Within vdW-DF, monoclinic scandium bismuth oxide (ScBiO4) (P2/c) (remark: doubtful: it includes the strain energy of another functional's geometry) is found to have a formation energy of -2.0 eV per atom.